DFT results

Within HISS, vacant O site near the junction of GeO₂ with the (001) surface of Ge (1.9 Å into the amorphous GeO2 from interface 1, total charge 0, reaction: Ge-Ge + H2O → Ge-OH + H-Ge) (remark: one path at one site in one model; may include a change elsewhere in the stack; the products have a lower arrangement; not checked against measurements) is found to have an energy change from the isolated neutral site and gaseous H₂O to the final state of 0.59 eV.